Computed values

1. gaseous SiH2(NH2)2, name: diaminosilane: ωB97M-V//ωB97X-D3(BJ) change in the cation's energy on relaxing from the neutral's geometry -0.61 eV
2. gaseous CuClBr, name: bromochlorocopper: ωB97M-V//ωB97X-D3(BJ) change in the cation's energy on relaxing from the neutral's geometry (the cation is rearranged) -0.65 eV, change in the anion's energy on relaxing from the neutral's geometry -0.05 eV